rhombohedral sodium scandium plutonium sulfide (Na4ScPu3S8) (space group R-3m) / r2SCAN shifted to the HSE06 gap / calculated onset above band gap 0.00 eV / onset of direct absorption at 10 per μm 2.26 eV / direct absorption at 589 nm 0.00 per μm / efficiency of an ideal solar cell 0.5 μm thick by direct absorption 20.0 %